hexagonal ZnO (P63mc) with I substituting for 6.25% of the O atoms (2.6×10²¹ cm⁻³), neutral dopants in a periodic supercell, undoped r2SCAN lattice parameters, without SOC by r²SCAN (remark: not checked against measurements) -> energy shift of the top of the valence band on doping, with the cores of the host atoms lined up 0.111 eV, spectral weight P_Km(k) of the valence band edge state 65 %, projection of the VBM state onto I 16 %, host-core-aligned shift of the conduction band minimum (CBM) with doping -0.026 eV, band-unfolding weight of the CBM state 85 %, CBM weight on I 1.8 %
ZnO (space group P6_3mc) doped with 8.8×10²⁰ cm⁻³ of In replacing 2.08% of the Zn atoms, neutral dopants in a periodic supercell, undoped r2SCAN lattice parameters, without SOC by r²SCAN (remark: not checked against measurements) -> energy shift of the top of the valence band on doping, with the cores of the host atoms lined up -0.015 eV, spectral weight P_Km(k) of the valence band edge state 96 %, projection of the VBM state onto In 0.1 %, host-core-aligned shift of the conduction band minimum (CBM) with doping -0.114 eV, band-unfolding weight of the CBM state 98 %, CBM weight on In 5.0 %
SiGe (F-43m) with Pb replacing 3.12% of the Ge atoms (7.3×10²⁰ cm⁻³), atomically ordered alloy, neutral dopants on a regular lattice, r2SCAN cell of the dopant-free crystal, SOC off by HSE06 on r²SCAN geometries (remark: not checked against measurements) -> energy shift of the top of the valence band on doping, with the cores of the host atoms lined up 0.048 eV, spectral weight P_Km(k) of the valence band edge state 97 %, projection of the VBM state onto Pb 3.5 %, host-core-aligned shift of the conduction band minimum (CBM) with doping -0.002 eV, band-unfolding weight of the CBM state 99 %, CBM weight on Pb 2.2 %
ZnO (P63mc) with La on 6.25% of the Zn sites (2.6×10²¹ cm⁻³), periodic array of neutral dopants, at the undoped r2SCAN lattice, no spin-orbit coupling by LAK on r²SCAN geometries (remark: not checked against measurements) -> energy shift of the top of the valence band on doping, with the cores of the host atoms lined up 0.046 eV, spectral weight P_Km(k) of the valence band edge state 74 %, projection of the VBM state onto La 0.1 %, host-core-aligned shift of the conduction band minimum (CBM) with doping 0.090 eV, band-unfolding weight of the CBM state 86 %, CBM weight on La 3.0 %